DFT results

Calculations on BaLaAgTeS2 (space group Cmcm) with r2SCAN with spin–orbit coupling yield an undoped electrical conductivity over relaxation time along the a axis at 900 K of 0.0019 ×10¹⁸ per Ω m s, a b-axis electrical conductivity per relaxation time σ/τ of the undoped material at 900 K of 0.00015 ×10¹⁸ per Ω m s and an intrinsic c-axis conductivity per unit relaxation time (σc/τ) at T = 900 K of 0.00057 ×10¹⁸ per Ω m s.
Calculations on Sr5Mn3O12F (space group P63/m) with r2SCAN+U yield a vib. free energy (50 K) of 61 meV/atom, a vib. free energy (100 K) of 58 meV/atom, a vib. free energy (200 K) of 45 meV/atom, a vib. free energy (298 K) of 24 meV/atom, a vib. free energy (600 K) of -77 meV/atom and a vib. free energy (1000 K) of -268 meV/atom.
Calculations on CoK2Se2 (space group Ibam, orthorhombic) with r2SCAN+rVV10 and HSE06 yield an electronic part of the relative permittivity (εel) of 4.09, an ionic dielectric constant of 2.87, an optical index n of 2.02, a n_max − n_min of 0.260, a reflectance in the transparent region below the gap of 0.114 and an electronic part of the polarisability (αel) of 17.1 Å³ per formula unit.
With r²SCAN, we obtain for calcite-type magnesium carbonate (at a temperature of 600 K) a size of cubic forces relative to harmonic forces in per cent for classical thermal motion of 18, a percentage contribution of four-phonon processes to the scattering of heat-carrying phonons of 21 and a wave-like tunneling share of κL in percent of 8.